DFT results

Calculations on Ir4Cd (R-3m) (-0.75% biaxial strain in the (0001) plane) with LAK yield a density of states within about 0.2 eV of the Fermi energy of 0.850 states/eV per atom. Calculations on LiHTaNbO₆ (R3, no. 146) with DFT-PBE (remark: doubtful: it includes the strain energy of another functional's geometry) yield a formation energy of -2.27 eV per atom. Calculations on Cd₂Pb (P6₃/mmc, no. 194) (at 6 GPa) with DFT-PBE yield a lattice parameter a of 5.227 Å, a lattice parameter c of 6.027 Å, a density ρ of 10.06 g/cc, a mean distance to the closest neighbouring atom of 3.014 Å and an average nearest-neighbor distance at the 11-coordinate Pb site of 3.211 Å. With DFT-HSE06, we obtain for an isolated sheet of germanium(IV) sulfide an EA of 3.90 eV. With DFT-PBE, we obtain for HfSiC₂ (P6₃mc, no. 186) (+0.8% biaxial strain in the (0001) plane) an average volume per atom of 13.5 Å³ per atom. Calculations on ordered Pt₂Ge₀.₂₅Si₀.₇₅ (Imm2, no. 44) (at 4 GPa) with DFT-r2SCAN yield a density of states within about 0.4 eV of the Fermi energy of 0.310 states/eV per atom. Calculations on NaLaTi2O6 (I-42m) (at 4 GPa) with DFT-PBEsol yield an average volume per atom of 11.2 Å³ per atom. Calculations on B₄PN₃ (P4̄3m, no. 215) with DFT-PBE yield a c44 of 296.2 GPa, a ν_VRH of 0.142, an empirically estimated Vickers hardness of 39.44 GPa, a speed of sound (longitudinal, polycrystalline) of 13.85 km/s, a polycrystalline transverse sound velocity of 8.949 km/s and a Debye temperature derived from elastic moduli of 1501 K.